PBEsol on HSE06 geometries run on α-Al2O3 (R-3c), carbon incorporated on the oxygen sublattice next to the oxygen vacancy, charge +1, spin 1/2, about C1 symmetry, nucleus: Al with 5 O at 1.84 to 2.06 Å and 1 C at 2.08 Å, 2.08 Å from the atom with the most spin (remark: the isotropic part lacks core polarization) finished: isotropic ²⁷Al hyperfine coupling a = 77.1 MHz, axial ²⁷Al hyperfine coupling b (A∥ = a + 2b) = 7.74 MHz